First-principles data

[r2SCAN+U] CsFe₂F₇ (P4/mmm, tetragonal): formation energy = -2.76 eV per atom
[r2SCAN] MgZnS2 (Pmc21): formation energy = -1.30 eV per atom
[r2SCAN+rVV10] Na2GeB3 (R-3m): formation energy = -0.09 eV per atom
[r2SCAN+rVV10] perovskite CaZrS₃: formation energy = -2.05 eV per atom